* Ba2SrTeO6 in I4/m: r2SCAN+rVV10 ρ$_{calc}$ 6.20 g/cm3, decomposition energy ΔE$_d$ (compound minus competing phases) -45 meV atom⁻¹, cohesive energy (E$_{coh}$) 5.23 eV/atom
* Al$_7$Mn$_3$Sc$_3$Si$_5$ in P6$_3$/mmc: r2SCAN meta-GGA ρ$_{calc}$ 3.95 g/cm3, decomposition energy ΔE$_d$ (compound minus competing phases) 9 meV atom⁻¹, cohesive energy (E$_{coh}$) 4.37 eV/atom, total density of states (TDOS) at E$_F$ 0.14 per eV per atom
* ScTe$_3$V$_2$ in P6$_3$22: r2SCAN+rVV10 ρ$_{calc}$ 6.18 g/cm3, decomposition energy ΔE$_d$ (compound minus competing phases) 94 meV atom⁻¹, cohesive energy (E$_{coh}$) 4.42 eV/atom, total density of states (TDOS) at E$_F$ 0.48 per eV per atom
* IrRu$_3$Se$_2$Te$_6$ in R-3: r2SCAN meta-GGA ρ$_{calc}$ 9.21 g/cm3, decomposition energy ΔE$_d$ (compound minus competing phases) 66 meV atom⁻¹, cohesive energy (E$_{coh}$) 4.07 eV/atom, total density of states (TDOS) at E$_F$ 0.28 per eV per atom